DFT results

With HSE06+SOC, we obtain for n-type conduction in ordered Ba₁.₅Ca₀.₅TiO₄ (space group P3̄m1) a Seebeck coefficient at 600 K (doping 1e+18 per cm³) of -498 μV/K, a Seebeck coefficient at 600 K (doping 1e+19 per cm³) of -303 μV/K, a Seebeck coefficient at 600 K (doping 1e+20 per cm³) of -132 μV/K and a Seebeck coefficient at 600 K (doping 1e+21 per cm³) of -95 μV/K.

Calculations on SnO₄Se (space group Ima2) (T/K = 300) with r2SCAN meta-GGA yield a lattice thermal conductivity of 2.5 W/(m K), an isotopically pure lattice thermal conductivity of 2.5 W/(m K), a lattice thermal conductivity in 100 nm grains of 2.1 W/(m K), a lattice thermal diffusivity of 1.2 mm²/s and a heat capacity weighted anharmonic linewidth percent of frequency of 3.8.

Calculations on NiFeHf₄ (space group I422) with r²SCAN+SOC yield a magnetic anisotropy constant of 0.32 MJ/m³ and a magnetic anisotropy energy of 0.22 meV per magnetic atom.

Calculations on ZnNi₂MnN (space group P4/mmm) with r²SCAN+SOC yield a magnetic anisotropy constant of -3.73 MJ/m³ and a magnetic anisotropy energy of -1.3 meV per magnetic atom.

Calculations on LaNi2Pt (space group R-3m) with r²SCAN+SOC yield a magnetic anisotropy constant of 0.075 MJ/m³ and a magnetic anisotropy energy of 0.016 meV per magnetic atom.

Calculations on hole carriers in beta-Cu₂BaS₂ with HSE06+SOC yield a Seebeck coefficient at 300 K (doping 1e+18 per cm³) of 637 μV/K, a Seebeck coefficient at 300 K (doping 1e+19 per cm³) of 440 μV/K, a Seebeck coefficient at 300 K (doping 1e+20 per cm³) of 259 μV/K and a Seebeck coefficient at 300 K (doping 1e+21 per cm³) of 117 μV/K.

Calculations on Ca2PtIrO6 (space group C2/m) with r2SCAN meta-GGA yield a quadrupole coupling size (Ir) of 384 MHz and a highest NQR line (Ir) of 216 MHz.

Calculations on MoMnBaO₆ (space group P312) with r²SCAN+SOC yield an orbital moments (spins along c, Mn) of -0.014 μB and an orbital moments (spins along [1 −1 0], Mn) of -0.016 μB.